Computed values

Co_5 on low-temperature (α) cristobalite SiO₂(101), 4.9 Cl·nm⁻², lowest in energy among the heaped or upright isomers by r2SCAN+rVV10 (remark: the heaped form may be barely stable, or a saddle) → shortest Co-Co distance within the cluster 2.25 Å, shortest distance to a surface Cl atom 2.32 Å, net Bader charge on the cluster 0.11 e, net Hirshfeld spin moment on the cluster 10.8 μB, adhesion energy against the free cluster frozen in this shape (positive if bound) 0.99 eV